compound; space group; system; method; density of states within about 0.4 eV of the Fermi level [states/eV per atom]
Mo5NbW6; Immm; neutral vacant W site (VW) (next to 6 Mo and 2 Nb), 24-atom cell; HSE06; 0.433
AuF4Sr; I4/mcm; neutral interstitial Au (Au_{i}), 24-atom cell; optB88-vdW; 0.302